Computed values

With PET-OMAD-S (machine-learned potential), we obtain for rhombohedral Be2Cd3STe4 (R3m) a single-crystal elastic constant C11 of -168.7 GPa, a single-crystal elastic constant C12 of 263.2 GPa, a single-crystal elastic constant C13 of 33.86 GPa, a single-crystal elastic constant C33 of 106.1 GPa and a single-crystal elastic constant C44 of 8.53 GPa.

Calculations on tetragonal La4SnSe2S (I4/mmm) with PET-OMat-S (machine-learned potential) yield a θ_D from elastic constants of 243.9 K.